| crystal | symmetry | case | functional | remark | result |
|---|---|---|---|---|---|
| KFeAs | P4/nmm, tetragonal | point defect $\mathrm{Cu_{Fe}}$, substitution level 1/8 | mBEEF | - | electronic DOS in a window of about ±0.4 eV centered on the Fermi energy 0.552 states/eV per atom; spin polarization near E$_F$ 16.32 % |
| ordered Hf$_{1.5}$Zr$_{0.5}$Mn | P4/mmm, tetragonal | neutral point defect $\mathrm{Va_{Hf}}$ (14-fold site), supercell size: 24 atoms | PBEsol | - | electronic DOS in a window of about ±0.4 eV centered on the Fermi energy 1.323 states/eV per atom; spin polarization near E$_F$ -33.19 %; net spin magnetisation per cell 7.436 Bohr magnetons; maximum local spin moment 1.081 Bohr magnetons |
| SrAu$_8$Ag$_3$ | Cm, monoclinic | - | HISS | - | electronic DOS in a window of about ±0.4 eV centered on the Fermi energy 0.196 states/eV per atom |
| In3GaP2Sb2 | Pm | Cd substituting for In (site 1 of 3), 1 in 12 | PBEsol | - | electronic DOS in a window of about ±0.4 eV centered on the Fermi energy 0.138 states/eV per atom |
| AgSnF$_6$ | P$\bar{1}$, triclinic | neutral point defect $\mathrm{Va_{Ag}}$, supercell size: 32 atoms | HISS | - | electronic DOS in a window of about ±0.4 eV centered on the Fermi energy 0.240 states/eV per atom |
| TaAl | P6$_3$/mmc, hexagonal | - | r2SCAN+SOC | - | electronic DOS in a window of about ±0.4 eV centered on the Fermi energy 0.440 states/eV per atom |
| Mg$_2$Hf$_2$Pt$_3$ | R3m, rhombohedral | point defect $\mathrm{Pb_{Mg}}$ (13-fold site), substitution level 1/8 | HSE06 | - | electronic DOS in a window of about ±0.4 eV centered on the Fermi energy 0.276 states/eV per atom |
| La$_2$Ru$_3$Co | R$\bar{3}$m, rhombohedral | - | PBEsol | - | electronic DOS in a window of about ±0.4 eV centered on the Fermi energy 1.351 states/eV per atom; spin polarization near E$_F$ -23.43 %; maximum local spin moment 0.865 Bohr magnetons |
| HfCrPt$_6$ | P4/mmm, tetragonal | point defect $\mathrm{Y_{Hf}}$, substitution level 1/4 | AM05+SOC | - | electronic DOS in a window of about ±0.4 eV centered on the Fermi energy 0.877 states/eV per atom; net spin magnetisation per cell 10.91 Bohr magnetons; maximum local spin moment 2.891 Bohr magnetons; largest single-atom μ$_{orb}$ (magnitude) 0.145 Bohr magnetons |
| Pt4Cu3 | R3 | - | WC | - | electronic DOS in a window of about ±0.4 eV centered on the Fermi energy 0.804 states/eV per atom |
| TiRuAl$_5$ | P4/mmm, tetragonal | - | PBEsol | - | electronic DOS in a window of about ±0.4 eV centered on the Fermi energy 0.436 states/eV per atom |
| Ag$_6$Al$_5$ | Cm, monoclinic | point defect $\mathrm{Pb_{Al}}$ (next to 4 Ag and 8 Al), substitution level 1/15 | LDA | - | electronic DOS in a window of about ±0.4 eV centered on the Fermi energy 0.325 states/eV per atom |
| SrLaAg$_2$Ge$_2$ | P$\bar{3}$m1, trigonal | - | HSE06 | - | electronic DOS in a window of about ±0.4 eV centered on the Fermi energy 0.511 states/eV per atom |
| V$_2$TaMoS$_8$ | Pmm2, orthorhombic | point defect $\mathrm{As_{S}}$ (site 4 of 4), substitution level 1/16 | vdW-DF-cx | - | electronic DOS in a window of about ±0.4 eV centered on the Fermi energy 0.473 states/eV per atom; net spin magnetisation per cell 0.002 Bohr magnetons; maximum local spin moment 0.001 Bohr magnetons |
| Sn2Si6C7Ge | Cm | neutral Si vacancy (site 3 of 6), 32-atom cell | r²SCAN | doubtful: the cell, or its vacuum, may be too small for this result | electronic DOS in a window of about ±0.4 eV centered on the Fermi energy 0.199 states/eV per atom |
| MgZn$_2$Al$_2$ | I4/mmm, tetragonal | point defect $\mathrm{Ni_{Zn}}$, substitution level 1/10 | AM05 | - | electronic DOS in a window of about ±0.4 eV centered on the Fermi energy 0.356 states/eV per atom |
| Ti$_2$Co$_3$Ni | R$\bar{3}$m, rhombohedral | point defect $\mathrm{Sc_{Ti}}$, substitution level 1/8 | HSE12 | doubtful: the cells may be in different spin or electronic states, so their differences needn't come from the stated change | electronic DOS in a window of about ±0.4 eV centered on the Fermi energy 0.392 states/eV per atom |
| τ4-FeAl$_3$Si$_2$ | Pbcn, orthorhombic | point defect $\mathrm{Zn_{Fe}}$, dopant: Zn, 25% | PBEsol | - | electronic DOS in a window of about ±0.4 eV centered on the Fermi energy 0.297 states/eV per atom |
| TaV$_2$Ni$_6$Zn$_3$ | Cmmm, orthorhombic | - | AM05 | - | electronic DOS in a window of about ±0.4 eV centered on the Fermi energy 0.662 states/eV per atom |
| Cu₂ZnAlTe₄ | Fmm2, No. 42 | - | MN12-SX | - | electronic DOS in a window of about ±0.4 eV centered on the Fermi energy 0.329 states/eV per atom |
| Ta | Im$\bar{3}$m, cubic | - | HSE06 | - | electronic DOS in a window of about ±0.4 eV centered on the Fermi energy 1.079 states/eV per atom |
| Ca6LaTe8 | I4/mmm | neutral Te vacancy (5-fold site), 30-atom cell | HSE06 | - | electronic DOS in a window of about ±0.4 eV centered on the Fermi energy 0.000 states/eV per atom |
| YPd$_6$Ga$_4$ | P$\bar{6}$m2, hexagonal | neutral point defect $\mathrm{Y_{Pd}}$ (4-fold site), supercell size: 33 atoms | vdW-DF3-opt1 | - | electronic DOS in a window of about ±0.4 eV centered on the Fermi energy 0.411 states/eV per atom |
| Pd$_2$AuZn | P4/mmm, tetragonal | - | PBEsol | - | electronic DOS in a window of about ±0.4 eV centered on the Fermi energy 0.287 states/eV per atom |